Q: What does r2SCAN give for CsNaBi$_{2}$Ti$_{4}$O$_{12}$ (space group Amm2) (remark: doubtful)?
A: The electron effective mass is 1.25 m_e.

Q: What does GAM give for Na$_{3}$CrH$_{6}$ (space group C2/m)?
A: The electron effective mass is 0.71 m_e.

Q: What does r2SCAN+D3(BJ)-ATM give for C$_{8}$H$_{26}$Al$_{2}$N$_{4}$ (space group P$\bar{1}$) (+2% biaxial strain in the (001) plane, other dimensions held)?
A: The electron effective mass is 1.20 m_e.

Q: What does LAK give for SnSi$_{3}$O$_{8}$ (space group Immm) (-2.25% uniaxial strain along [100])?
A: The electron effective mass is 0.37 m_e.